Simulation summary

1. dimagnesium stannide (#194), cell parameters taken from Mg₂Ga: GGA-PBEsol (remark: doubtful) density of states N(E) averaged over approximately EF ± 0.2 eV 0.369 states/eV per atom